Calculated properties

Q³ α-cristobalite SiO2(101) surface (4.9 SiOH nm⁻²), band of the torsion of OH bonded to Si (one mode per cell) at the reacting site after the step Ge-O-H* + Hf(NMe2)4 → Ge-O-Hf(NMe2)3* + HNMe2 (earlier: GeCl4 binds at O-H and loses Cl as HCl, then H2O replaces the grafted group's Cl with OH, releasing HCl (three times)), A_cell = 1.6 nm²; r2SCAN+rVV10 (remark: the product may have lower forms); share of the assigned vibration in the band 60 %